First-principles data

According to r2SCAN, ZnAl4 (space group I4/m) has a real part of the relative permittivity at 633 nm of -45 and an imaginary part of the dielectric function at 633 nm of 42. At the r2SCAN level, CuPSe2 (space group Pnma) shows a real part of the relative permittivity at 633 nm of 7.2 and an imaginary part of the dielectric function at 633 nm of 3.4.